Calculated properties

[r2SCAN+rVV10] free-standing Hf0.5Zr0.5O2 slab (parent phase: tetragonal P42/nmc, orientation: (100), cation layers: 8), indexed on a 3.6 × 3.6 × 5.2 Å cell, Hf and Zr in alternate planes, with 3 NH3 taken up on each face per 37 Å² cell (remark: not checked against measurements): ⟨dM–NH2⟩ for 1-coordinate surface NH2 = 2.16 Å, average net charge from Bader analysis of surface NH2 coordinated to 1 metal center = -0.66 e, mean Bader charge on NH3 at the surface with no bonds to cations = -0.01 e, ⟨dM–NH3⟩ for 1-coordinate surface NH3 = 2.31 Å, average net charge from Bader analysis of surface NH3 coordinated to 1 metal center = 0.05 e, ⟨dM–O⟩ for surface μ_3-O = 2.11 Å
[ωB97M-V/SMD//B3LYP-D4] the aqueous cleavage of the Ta-O bond of TaO(OH)2-OTaO(OH)2 (a cluster model of Ta2O5) by HF2⁻, 4 further explicit waters, etchant at 1 mol/L, a path on which the metal first binds the new group (remark: this method missed its lab check; no saddle was found, so a constrained structure stands in for it; includes the metal's uptake of water; the metal may hold too few waters; forms with a further bridge, which can be much lower, were left out): ΔG(TS2, Ta–F formation + H transfer) vs. separated reactants at 25 °C = -105.9 kJ/mol
[DD-PBE0 on HSE06 geometries] wurtzite AlN, defect pair of a missing Al atom and a Ge-on-Al substitution, charge +1, spin 3/2, about Cs symmetry, nucleus: Al with 4 N at 1.87 to 1.89 Å, 1.88 Å from the atom with the most spin, mean of 2 alike (remark: the sign means little, as η is near 1): ²⁷Al quadrupolar coupling constant = -2.89 MHz
[DFT-HSE06] cubic AlAs, Zn in an interstitial position, in the lowest form on its migration path (remark: a rival form or path lies close; not checked against measurements): principal value of the isotropic elastic dipole tensor, P, for q = 0 (positive = expansive) = 6.1 eV
[r2SCAN with HSE06 band edges] ordered In0.5Al0.5P (P-4m2), Co in an interstitial position (remark: a lower state may be missing; such peaks were too low in GaN): peak photon energy emitted if hole capture by the 0 charge state is radiative = 1.30 eV
[DD-PBE0 on HSE06 geometries] B1 MgO, Re-on-Mg substitution, charge +2, spin 3/2, about Oh symmetry, nucleus: Re with 6 O at 2.04 Å, part of the defect and with the most spin: spin-up minus spin-down electron count in the atom's Voronoi cell = 2.284 electrons
[RPBE on r2SCAN geometries] Ti5Si3 (P6_3/mcm), Cr-on-Ti substitution, the lowest of the inequivalent sites (remark: not checked against measurements): heat of solution of chromium (references: bulk Cr and bulk Ti) = 0.48 eV
[r2SCAN+rVV10] amorphous SiO2 with a surface F coverage of 4.1 nm⁻², etch step (*O)SiF3 + HF(g) + NH3(g) → *OH + NH3(g) + SiF4(g) (HF breaking the last Si-O back bond, with NH3 as the proton's relay; once the site has reacted with 2 HF), at the Si that starts bonded to F at 1.56, F at 1.57, F at 1.57 and O at 1.60 Å, whose 1.60 Å bond breaks, 1.45 nm² cell (remark: one patch of a glass that a learned potential made; one site of one small amorphous model; the saddle covers only a later part of the step; the surface is metastable, as it has a lower form; charges from the smooth valence density): Bader charge QB (reacting O, TS) = -1.50 e, Bader charge QB (reacting Si, TS) = 3.29 e, Bader charge QB (reacting F, TS) = -0.83 e, Bader charge QB (reacting N, TS) = -1.28 e
[r2SCAN-D4/SMD//B3LYP-D4] the aqueous cleavage of the Nb-O bond of NbO(OH)2-ONbO(OH)2 (a cluster model of Nb2O5) by OH⁻, 3 further explicit waters, etchant at 1 mol/L, hydrolysis (remark: this method missed its lab check; includes the metal's uptake of water; the metal may hold too few waters; forms with a further bridge, which can be much lower, were left out): Gibbs free energy change from the separated reactants to the product complex at 25 °C = -59.0 kJ/mol
[r2SCAN+rVV10 on rescaled PBEsol geometries] Al (Fm-3m), adsorbed atomic F on the (111) surface, unreconstructed, with the B step (close-packed, with a triangular microfacet), on the vicinal (332) surface with terraces 13.1 Å wide, one F per 8.5 Å of step, with F in the terrace's middle, bonded to 2 Al of the terrace (remark: not checked against measurements): ΔE vs. lowest-energy terrace site = 0.10 eV
[r2SCAN+rVV10//rev-vdW-DF2] the reaction Cu(hfac)2(g) + 7/3 Al(C2H5)3(g) → CuAl2(s) + 1/3 Al(C2H5)2(hfac)(g) + CF2CCHCCF(g) + 19/3 C2H4(g) + 10/3 CO(g) + 7 HF(g), hfac: hexafluoroacetylacetonate (remark: this method missed its lab check, putting depositions too far uphill): ZPE-uncorrected reaction energy (electronic energies only) = 10.78 eV, reaction free energy at 200 °C with each gas at 1 bar = -0.74 eV, reaction free energy at 300 °C with each gas at 1 bar = -2.94 eV, reaction free energy at 400 °C with each gas at 1 bar = -5.12 eV
[RPBE on r2SCAN geometries] AlTi2N (P6_3/mmc), vacancy-mediated Be diffusion, on Al's site, paired with a vacancy of Al (remark: not checked against measurements; activation energies built on it missed their lab check): migration barrier within the (001) plane = 0.72 eV, maximum saddle-point energy of the dopant-moving jumps, with the lowest dopant–vacancy pair as zero = 0.68 eV
[r2SCAN molecular dynamics] HfO2, O PKA, monoclinic baddeleyite structure, axes a < b < c, β = 99°, bonded to 3 Hf, 192-atom cell at 0 K, kicked about 3° off [100], 34° from pointing at a bonded neighbour, on a line that passes 1.1 Å from the O atom 2.8 Å ahead: maximum excursion d_max of the primary knock-on atom (PKA) following a recoil of 11.9 eV = 1.88 Å, maximum excursion d_max of the primary knock-on atom (PKA) following a recoil of 14.3 eV = 2.40 Å, maximum excursion d_max of the primary knock-on atom (PKA) following a recoil of 17.2 eV = 2.71 Å, maximum excursion d_max of the primary knock-on atom (PKA) following a recoil of 20.6 eV = 3.13 Å, maximum excursion d_max of the primary knock-on atom (PKA) following a recoil of 24.8 eV = 3.49 Å, maximum excursion d_max of the primary knock-on atom (PKA) following a recoil of 27.1 eV = 4.79 Å
[r2SCAN+rVV10//rev-vdW-DF2] reaction Ru(Me-amd)2(CO)2* → Ru(CH3NC(CH3)NCH2)(Me-amd)(CO)2* + H* on Al/Ru-terminated RuAl(110), Me-amd: N,N'-dimethylacetamidinate (remark: this method puts whole depositions too far uphill; the slab's lower magnetic state isn't used): ΔE_rxn (species adsorbed separately) = -0.97 eV
[r2SCAN with semicore states] amorphous gallium zinc oxide with an atomic Ga:Zn ratio of 1:1, Zn atom (bonded to 4 O at 1.91 to 2.01 Å), defect-free, quenched sample 6 (remark: such values missed their lab check; a learned potential made the glass): ⁶⁷Zn NMR quadrupolar coupling parameter C_Q = 19.3 MHz
[RPBE//r2SCAN+rVV10] OH-terminated α-Al2O3(0001) with a bridging-OH coverage of 15.3 per nm², reaction O-H* + Ir(acac)3 → O-Ir(acac)2* + Hacac (first ligand exchange), 1.37 nm² cell (remark: not checked against measurements; a bond of the adsorbed molecule has already changed; a structure isn't fully relaxed): E_ads before reaction (negative = bound) = 2.15 eV
[r2SCAN+rVV10] isolated AlN(0001) slab of 7 cation planes built from the P6_3mc wurtzite phase, 2×2 cell, with 3 × (OH⁻ added on the positive face and H⁺ added on the negative face), doped with 1 In for Al per 33 Å² cell, dopants in the outermost cation layer at the polarization's negative face (remark: not checked against measurements): dopant-induced mean bond-vector change of cation layer 7 (layers counted from the polarization's positive face) = 0.19 Å
[RPBE//rev-vdW-DF2] the reaction Ru(Me-amd)2(CO)2* → Ru(Me-amd)2(CO)* + CO* on Ru(0001) precovered with 13.2 Al per nm², 1.59 nm² cell, Me-amd: N,N'-dimethylacetamidinate (remark: the surface itself rearranges; the search may have missed a lower arrangement of the layer; the reactant is unbound in this method, so this means little): Ea from the adsorbed reactant = 2.65 eV
[HSE06 ΔSCF on r2SCAN+rVV10 geometries] hydroxylated anatase TiO2(001), with 4.7 terminal OH per nm², C atom (in C3H8O2Ti; bonded to H, O and 2 C) of the adsorbed product of the step (O)2Ti(OiPr)2* + H2O → (O)2Ti(OH)(OiPr)* + iPrOH (earlier: Ti(OiPr)4 binds at O-H and loses OiPr as iPrOH, then the grafted group loses OiPr as iPrOH to another O-H), coverage 0.78 per nm² (remark: not checked against measurements; the real surface's full reconstruction is left out; the product may have lower forms): core-level C 1s binding-energy shift (relative to C bonded to H, O and 2 C in gaseous Ti(OiPr)4) = -0.15 eV
[harmonic transition-state theory on r2SCAN+rVV10//rev-vdW-DF2] the reaction SiH3CH3* → CH3* + SiH3* on Si-terminated CoSi2(111) precovered with 5.4 Co per nm², 1.12 nm² cell (remark: the same calculation in rev-vdW-DF2 missed its lab check on clean surfaces' barriers; may include the slab's own magnetism; an adsorbed state may be short-lived; it may split as it lands; only an estimate, as no saddle converged): log10 of the forward rate constant in s⁻¹ at 200 °C = 5.7, log10 of the forward rate constant in s⁻¹ at 300 °C = 6.7, log10 of the forward rate constant in s⁻¹ at 400 °C = 7.5
[RPBE + harmonic transition-state theory on rescaled r2SCAN geometries and vibrations] RuSi (Pm-3m), He_i migration (remark: not checked against measurements; the barrier differs much at the rougher settings that chose the path; most of the impurity would be trapped at vacancies, so a measured diffusivity would be lower): log₁₀[D(100 °C)/(m² s⁻¹)] = -11.8, log₁₀[D(400 °C)/(m² s⁻¹)] = -9.4, log₁₀[D(800 °C)/(m² s⁻¹)] = -8.3, Arrhenius activation energy Ea of diffusion at 400 °C = 0.40 eV, log10 of the diffusion pre-exponential factor D0 (m²/s) at 400 °C = -6.4
[r2SCAN on HSE06 geometries] 3C-SiC (F-43m), B on C's site next to B on C's site, 3C polytype, charge -1, spin 1/2, about C2v symmetry, nucleus: Si with 4 C at 1.88 to 1.89 Å, 4.79 Å from the atom with the most spin, mean of 2 alike: spin-up minus spin-down electron count in the atom's Voronoi cell = 0.008 electrons
[DFT-r2SCAN] amorphous indium gallium zinc oxide with an atomic ratio of In:Ga:Zn = 2:1:2, Zn atom (bonded to 4 O; 2.36 Å from the defect) at interstitial H (charge -1; as a hydroxyl; nearest metals Ga at 2.3 Å, Zn at 2.4 Å, In at 2.9 Å, Zn at 3.1 Å and In at 3.3 Å) (remark: such values missed their lab check; a learned potential made the glass; the structure isn't a minimum in HSE06; metals trap two of the electrons, and in HSE06 such forms are almost never as stable as charge +1; includes a lasting rearrangement of the glass; the sign means little, as η is near 1): ⁶⁷Zn NMR quadrupolar coupling parameter C_Q = -10.0 MHz, ηQ = 0.94
[DFT-r2SCAN] amorphous indium gallium zinc oxide with an atomic ratio of In:Ga:Zn = 5:1:6, O atom (bonded to 1 Ga and 3 Zn; 2.65 Å from the defect) at an O vacancy with one H 2.7 Å away (charge -1; as H on metal; the missing O was bonded to 2 In and 2 Zn; the metals nearest to the vacant site are In at 1.7 Å, Zn at 1.9 Å, In at 2.0 Å, Zn at 2.7 Å and Ga at 3.6 Å) (remark: not checked against measurements; a learned potential made the glass; it may ionize in a larger cell; metals trap two of the electrons, and in HSE06 such forms are almost never as stable as charge +1; without the cell's charged background, about 0.2 eV higher per unit of positive charge; with the core hole its sign may differ): initial-state O 1s core-level binding energy shift relative to the O average in the defect-free film = -0.37 eV, initial-state contribution to the O 1s binding energy shift, referenced to the same atom with no defect present = -0.12 eV